Ir3Te4 (C2/m) by r2SCAN+rVV10 -> atomic volume 22.6 Å^3/atom
LiBe2GaS4 (I-42m) by r²SCAN -> atomic volume 16.8 Å^3/atom
C2 S2 Ta3 (R-3m) by r²SCAN -> atomic volume 15.0 Å^3/atom
K4HCl2 (R-3m) by r2SCAN+rVV10 -> atomic volume 33.6 Å^3/atom